| Compound | Space group | Case | Functional | Remark | Result |
|---|---|---|---|---|---|
| NbAs₆O₁₂ | R3̄ | - | GGA-PBEsol | - | density of states within about 0.4 eV of the Fermi energy 0.242 states/eV per atom |
| Fe₂Rh₈Zn₂SnPb₃ | I4/mmm | -1.6% uniaxial strain parallel to [001] | HSE | doubtful: the cells may be in different spin or electronic states, so their differences needn't come from the stated change | density of states within about 0.4 eV of the Fermi energy 0.258 states/eV per atom; degree of spin polarisation around EF -13.68 %; max. atomic spin moment ms 3.506 μ_B |
| Ta₃W₁₃ | Amm2 | -1% uniaxial strain parallel to [010] | r²SCAN | - | density of states within about 0.4 eV of the Fermi energy 0.361 states/eV per atom; strain energy 1.728 meV per atom; σ (uniaxial, tension positive) -3.365 GPa |
| Ta₂TiSi₃C₆ | P3m1 | - | optB88-vdW | - | density of states within about 0.4 eV of the Fermi energy 0.309 states/eV per atom |
| Zr₄GaB | P4/mcc | - | BLYP | - | density of states within about 0.4 eV of the Fermi energy 1.093 states/eV per atom |
| MnFe₅Al₆ | P4/mmm | +2.25% shear deformation between [110] and [001] | rMS-RPBEl | - | density of states within about 0.4 eV of the Fermi energy 0.924 states/eV per atom; degree of spin polarisation around EF -61.55 %; max. atomic spin moment ms 2.383 μ_B |
| TiPdGe | Pnma | uniaxially strained by +1% along [001], zero transverse strain | r²SCAN | doubtful: the average over energy may be far from the value at the Fermi level itself, and can even change the other way | density of states within about 0.4 eV of the Fermi energy 0.429 states/eV per atom |
| MnWCr₁₀ | P1̄ | - | HISS | - | density of states within about 0.4 eV of the Fermi energy 0.414 states/eV per atom |
| NbW₃S₃Se₅ | P3m1 | +1% (0001) biaxial strain | r2SCAN+D3(BJ) | - | density of states within about 0.4 eV of the Fermi energy 0.238 states/eV per atom; strain energy 2.920 meV per atom; average in-plane stress (tensile positive) 2.465 GPa |
| VIrGe | P4̄2m | - | optB86b-vdW | - | density of states within about 0.4 eV of the Fermi energy 0.457 states/eV per atom |
| SrCoIn | Pnma | lattice fixed to that of SrIrIn | r²SCAN | - | density of states within about 0.4 eV of the Fermi energy 1.156 states/eV per atom; Hill shear modulus 15.98 GPa; E_Hill 42.73 GPa; νH 0.337; longitudinal sound speed in the polycrystalline material 3.271 km s⁻¹; shear sound speed (polycrystalline) 1.620 km s⁻¹ |
| HfZrTi₂Si₈ | Pm | (100) biaxial strain, ε∥ = +1.6%, ε⊥ = 0 | LAK | - | density of states within about 0.4 eV of the Fermi energy 0.266 states/eV per atom |
| Re3Al5 | Cmmm | - | r²SCAN | - | density of states within about 0.4 eV of the Fermi energy 0.716 states/eV per atom |
| Ni2Cu4Al7Sn | Pm | - | mBEEF | - | density of states within about 0.4 eV of the Fermi energy 0.283 states/eV per atom |
| RuIrNi4Si6 | Pmm2 | - | GGA-PBEsol | - | density of states within about 0.4 eV of the Fermi energy 0.296 states/eV per atom; Hill shear modulus 102.0 GPa; E_Hill 263.7 GPa; νH 0.292; longitudinal sound speed in the polycrystalline material 6.566 km s⁻¹; shear sound speed (polycrystalline) 3.559 km s⁻¹ |
| Hf₂Te | C2/m | +3% (001) biaxial strain | r²SCAN | - | density of states within about 0.4 eV of the Fermi energy 0.661 states/eV per atom; strain energy 20.71 meV per atom; average in-plane stress (tensile positive) 4.378 GPa |
| Y2Pt | Pnma | - | SG4 | - | density of states within about 0.4 eV of the Fermi energy 0.945 states/eV per atom |
| Ni5Co2SiGe3 | P3m1 | - | TM | - | density of states within about 0.4 eV of the Fermi energy 0.676 states/eV per atom |
| Sc₈Mn₃SnN₂ | Amm2 | - | HSE | - | density of states within about 0.4 eV of the Fermi energy 0.515 states/eV per atom; degree of spin polarisation around EF -4.57 %; max. atomic spin moment ms 4.423 μ_B |
| Co2Ni9As | P4/mmm | -0.8% biaxial strain in the (001) plane | r²SCAN | - | density of states within about 0.4 eV of the Fermi energy 0.955 states/eV per atom; degree of spin polarisation around EF -65.78 %; max. atomic spin moment ms 2.018 μ_B |
| La₂Co₂NiPt | Pmma | ordering with Pmma symmetry, 100% of pairs unlike | r²SCAN | - | density of states within about 0.4 eV of the Fermi energy 0.740 states/eV per atom; degree of spin polarisation around EF -26.79 %; max. atomic spin moment ms 1.649 μ_B; energy difference ΔE with respect to the Pmma arrangement having 0% dissimilar-atom pairs -51.36 meV per atom |
| Re2S2TeSe | Imm2 | - | LDA | - | density of states within about 0.4 eV of the Fermi energy 0.135 states/eV per atom |
| Pt3O4 | Pm-3n | -1.5% uniaxial strain along [001] | r²SCAN | doubtful | density of states within about 0.4 eV of the Fermi energy 0.615 states/eV per atom |
| TiRuSi | Pnma | +1% uniaxial strain parallel to [010] | HSE12s | doubtful: the average over energy may be far from the value at the Fermi level itself, and can even change the other way | density of states within about 0.4 eV of the Fermi energy 0.197 states/eV per atom |
| FeCo4Ni8 | C2/m | at 4 GPa | GGA-PBEsol | - | density of states within about 0.4 eV of the Fermi energy 1.126 states/eV per atom; degree of spin polarisation around EF -60.68 %; max. atomic spin moment ms 2.615 μ_B |
| Lu₂Co₃NiSi₄ | Ibam | ordering with Ibam symmetry, 50% of pairs unlike | HSE | - | density of states within about 0.4 eV of the Fermi energy 0.357 states/eV per atom |
| MnFe₈Pt₂Ni | Pmm2 | - | r²SCAN | - | density of states within about 0.4 eV of the Fermi energy 0.726 states/eV per atom; degree of spin polarisation around EF -56.67 %; max. atomic spin moment ms 3.342 μ_B |
| NiGa₂P₃ | Cm | - | r²SCAN | - | density of states within about 0.4 eV of the Fermi energy 0.488 states/eV per atom |
| Au₉In₄ | P4̄3m | - | WC | - | density of states within about 0.4 eV of the Fermi energy 0.219 states/eV per atom |
| CrCu₃ | I4/mmm | lattice fixed to that of CrAu₃ | LDA | - | density of states within about 0.4 eV of the Fermi energy 0.437 states/eV per atom; max. atomic spin moment ms 3.598 μ_B; spin-orbit-induced magnetic anisotropy energy (positive for an easy axis) -0.014 meV per atom; magnetocrystalline anisotropy energy density (positive for an easy axis) -0.137 MJ/m³; orbital part of the moment on the most strongly magnetic element -0.022 μ_B |
| Ba₃EuTi₄O₁₀ | I4/mmm | - | r²SCAN | - | density of states within about 0.4 eV of the Fermi energy 0.466 states/eV per atom; degree of spin polarisation around EF 45.93 %; Hill shear modulus 80.19 GPa; E_Hill 200.2 GPa; elastic stiffness coefficient c11 304.3 GPa; elastic stiffness coefficient c12 93.32 GPa |
| Mo₃GaC₂ | P6₃/mmc | - | AM05 | - | density of states within about 0.4 eV of the Fermi energy 0.673 states/eV per atom |